Simulation summary

Formula & Symmetry & Case & Theory & Remark & Result \\
\hline
pristine Pt(111) & - & Mo atom (bonded to 6 C) of intact adsorbed Mo(CO)6, coverage 0.94 per nm² & r²SCAN+rVV10 & at best metastable, as a reacted form is lower & shortest Mo–C bond length 2.00 Å; largest bonded Mo–C distance 2.30 Å; z coordinate relative to the highest non-hydrogen atom of the slab without adsorbate 2.5 Å \\
H2O adsorbed on the (10-15) surface of ruthenium precovered with 2.2 tmm per nm² & - & 1.35 nm² cell, tmm: trimethylenemethane & rev-vdW-DF2 & this method missed its lab check on clean surfaces; the layer rearranges into a lower form than its reference; the search may have missed a lower arrangement of the layer & adsorption energy (negative values indicate binding) -0.57 eV; E_ads − E_ads(clean surface), positive if weaker 0.26 eV \\
bulk HfF4 & C2/c & etch reaction HfF4(s) + 3 NH3(g) → HfF(NH2)3(g) + 3 HF(g) & r²SCAN+rVV10 & - & overall reaction energy per atom removed 6.41 eV \\
reaction Ni(iPr-amd)2* → Ni(iPr-amd)* + iPr-amd* on Ni/Si-terminated NiSi(111) precovered with 3.9 Cl per nm² & - & 1.54 nm² cell, iPr-amd: N,N'-diisopropylacetamidinate & harmonic transition-state theory on RPBE//rev-vdW-DF2 & the surface itself rearranges; the layer rearranges into a higher form than its reference, and a lower one may exist; an adsorbed state may be short-lived; the saddle has no imaginary mode on a rigid slab; the search may have missed a lower arrangement of the layer; may be too fast, as any rise to the separated fragments isn't counted; the reactant is unbound in this method, so this means little & 200 °C forward rate constant, log10(k/s⁻¹) 1.3; 300 °C forward rate constant, log10(k/s⁻¹) 2.9; 400 °C forward rate constant, log10(k/s⁻¹) 4.1 \\
clean (10-10)-oriented AlN surface & - & C atom (in C8H24N4Ta; bonded to 3 H and N; C-N 1.46 Å; one of 2 alike) of reacted Ta(NMe2)5 (split into C8H24N4Ta (on Al and N) and C2H6N (on Al)), coverage 0.59 per nm² & r²SCAN+rVV10 & other products may be lower & shortest C–H bond length 1.09 Å; largest bonded C–H distance 1.10 Å; z coordinate relative to the highest non-hydrogen atom of the slab without adsorbate 4.9 Å \\
gaseous CHFBrI & - & name: bromofluoroiodomethane & G0W0@ωB97X-D3(BJ)//ωB97X-D3(BJ) & not checked against measurements & E_B of occupied level 9 (numbered from the HOMO, degenerate levels grouped) 21.2 eV; E_B of occupied level 10 (numbered from the HOMO, degenerate levels grouped) 23.2 eV; E_B of occupied level 11 (numbered from the HOMO, degenerate levels grouped) 26.1 eV; E_B of occupied level 12 (numbered from the HOMO, degenerate levels grouped) 38.7 eV \\
the reaction Co(tmeda)Cl2(g) + 5/3 Al(CH3)3(g) → CoAl(s) + 2/3 AlCl3(g) + 9/2 C2H4(g) + 2 HCN(g) + 11/2 H2(g) & - & tmeda: tetramethylethylenediamine & r²SCAN+rVV10//rev-vdW-DF2 & this method missed its lab check, putting depositions too far uphill & ΔE_elec of reaction 7.15 eV; Gibbs reaction energy at 200 °C, all gases at 1 bar each -0.53 eV; Gibbs reaction energy at 300 °C, all gases at 1 bar each -1.83 eV; Gibbs reaction energy at 400 °C, all gases at 1 bar each -3.14 eV \\
hydroxylated monoclinic ZrO2(-111), with 4.5 bridging OH per nm² & - & band of the Zr-O stretch of O bonded to Hf and Zr (mixed with the antisymmetric Zr-O stretch of O bonded to Hf and three Zr; one mode per cell) at the reacting site before the step O-H* + O-HfCl3* → (O)2HfCl2* + HCl (earlier: HfCl4 binds at O-H and loses Cl as HCl), 1.3 nm² cell & r²SCAN+rVV10 & not checked against measurements; less sure, as it couples to atoms that were held & surface-normal component of the infrared intensity per cell 23 km/mol \\
hydroxylated α-Al2O3(0001), with 15.3 bridging OH per nm² & - & band of the O-H stretch of weakly hydrogen-bonded OH bonded to two Al (the highest in wavenumber of 3 such; 2 modes per cell) at the reacting site after the step Ru(dmbd)(CO)3 → Ru(dmbd)(CO)2* + CO (dmbd = 2,3-dimethylbutadiene), 1.4 nm² cell & rev-vdW-DF2 & such values missed their lab check in r2SCAN+rVV10; the product may have lower forms & mean harmonic wavenumber weighted by IR intensity 3728 1/cm \\
Zr4Al3 & P6/mmm & C at a vacancy of Al near Al on Zr's site, replacing one 2d Zr atom & PBEsol + defect scattering theory & not checked against measurements; another form may be the real one & direction-averaged residual resistivity per atomic percent in the dilute limit 35.4 μΩ cm per at.% \\
gaseous SnH3(SiH3) & - & name: trihydrido(silyl)tin & binary-encounter-Bethe (BEB) theory on G0W0 levels//ωB97X-D3(BJ) & not checked against measurements & total cross section for ionization by electron impact at 12 eV 0.409 Å²; total cross section for ionization by electron impact at 15 eV 2.21 Å²; total cross section for ionization by electron impact at 20 eV 5.08 Å²; total cross section for ionization by electron impact at 30 eV 8.52 Å²; total cross section for ionization by electron impact at 50 eV 10.3 Å²; total cross section for ionization by electron impact at 70 eV 10.1 Å² \\
an extra Ni atom in amorphous Nb2O5 & - & charge 0, mean over cells' lowest sites & DFT (r2SCAN) & not checked against measurements; a learned potential made the glass; charge or spin leaves the guest in some cells; an electronic state is unsure & incorporation energy with respect to bulk Ni 1.03 eV; solution energy relative to an isolated Ni atom -3.57 eV \\
3C-SiC & F-43m & Au on Si's site, net spin 3 μB at charge 0 and 2 μB at charge -1 & HISS & the spin is unsure; such values missed their lab check & lattice relaxation energy in charge state 0, starting from the relaxed structure of charge state -1 0.27 eV; Huang–Rhys factor in charge state 0, starting from the geometry of charge state -1 5.6; effective phonon frequency ħΩ for charge state 0 in the 0/-1 configuration coordinate diagram 39 meV; lattice relaxation energy in charge state -1, starting from the relaxed structure of charge state 0 0.27 eV; Huang–Rhys factor in charge state -1, starting from the geometry of charge state 0 5.5; effective phonon frequency ħΩ for charge state -1 in the 0/-1 configuration coordinate diagram 40 meV \\
reduced-density amorphous InGaZnO4 (ρ = 5.24 g cm⁻³) & - & O atom (neighbours Ga at 1.85 Å (which has 4 O), Ga at 1.99 Å (5 O), In at 2.23 Å (6 O), In at 2.47 Å (5 O); 3.33 Å from the defect) at an O vacancy (charge +2; the missing O was bonded to 2 Ga and 1 Zn; nearest metals Zn at 2.3 Å, Ga at 2.5 Å, Ga at 2.7 Å, In at 3.3 Å and Ga at 3.8 Å), 1 eV broadening, energy scale calibrated to ZnO's measured peak & r²SCAN with half a core hole & not checked against measurements; a learned potential made the glass; includes a lasting rearrangement of the glass & O K-edge XAS peak cross-section (1st of 3 peaks) 0.95 Mb; σ_peak (O K-edge, 2nd of 3 peaks) 1.01 Mb; oxygen K-edge X-ray absorption cross section at peak 3 of 3 0.97 Mb \\
interstitial O in amorphous In-Ga oxide (In:Ga = 3:1) & - & at a site where it rests at charge 0 as a peroxide ion, with O bonded to Ga at 2.07 Å, In at 2.25 Å, In at 2.61 Å, and O bonded to In at 2.05 Å, In at 2.19 Å & HSE06 (relaxed in HSE06) & a learned potential made the glass; not checked against measurements, and a related check on crystals missed; one site in one model; includes a lasting rearrangement of the glass; a lower form of another sort isn't counted & effective correlation energy U -0.48 eV \\
a-InGaZnO (In:Ga:Zn = 1:3:6) & - & In atom (neighbours O at 2.06, 2.12, 2.14, 2.21 and 2.28 Å; nearest metal Ga at 3.01 Å; 2.59 Å from the defect) at an O vacancy holding one H (charge 0; as H on metal; the missing O was bonded to 3 In and 1 Zn; nearest metals Zn at 2.3 Å, In at 2.3 Å, In at 2.3 Å, In at 2.6 Å and In at 3.0 Å) & HSE06 on r²SCAN geometries & not checked against measurements; a learned potential made the glass; it may ionize in a larger cell; this method's Ga and In couplings were 30 to 70% too small in two measured radicals; the isotropic part lacks core polarization; this form is never the stable one in HSE06 & isotropic hyperfine interaction with the indium-115 nucleus 423 MHz; A_min(¹¹⁵In) (hyperfine principal value of smallest magnitude) 416 MHz; A_mid(¹¹⁵In) (hyperfine principal value of intermediate magnitude) 418 MHz; ¹¹⁵In A-tensor principal value (largest by absolute value) 434 MHz \\